DFT results

LiCr2Re2F15 in P6322, hexagonal was studied in r2SCAN+U, where its K0 equals 29 GPa.